DFT results

Within r²SCAN (VASP), Se on Si's site at the quadruple Shockley stacking fault (4,4) on (0001) in SiC (space group P63mc) (4H polytype, Zhdanov numbers counted towards the Si face, charge 0) (remark: not checked against measurements; a lower structure may be missing) is found to have a segregation energy at the site closest to the fault plane (relative to the bulk cubic site, negative if bound) of 0.211 eV and a segregation energy at the most favorable site near the fault (relative to the bulk cubic site, negative if bound) of -0.036 eV.